PBEsol with a finer k-mesh on r2SCAN+rVV10 geometries predicts that a short-circuited Rh(111)/Hf0.5Zr0.5O2(111)/Rh(111) capacitor with the film in the ferroelectric Pca2_1 phase (6 cation planes thick, ordered alloy, fcc Rh strained to fit the film, abrupt single-domain model, polarization counted from cubic fluorite, polarized from bottom to top, with one O vacancy just under cation plane 2 from the bottom (by its place in the cubic fluorite), on a site that is fourfold in the bulk, one per 45 Å², neutral cell) (remark: not checked against measurements; the defect is spread over several sites) has a ΔE_vac (ref. O2, 0 K, uncorrected) of 4.41 eV.
LDA on r2SCAN+rVV10 geometries gives a short-circuited Ru(0001)/Hf0.5Zr0.5O2(111)/Ru(0001) capacitor with a polar Pca2_1 film (6 cation planes thick, ordered alloy, hcp Ru strained to fit the film, abrupt single-domain model, polarization counted from cubic fluorite, polarized from bottom to top, with one O vacancy just above cation plane 5 from the bottom (by its place in the cubic fluorite), on a site that is threefold in the bulk, one per 45 Å², neutral cell) (remark: not checked against measurements) a ΔE_vac (ref. O2, 0 K, uncorrected) of 5.41 eV.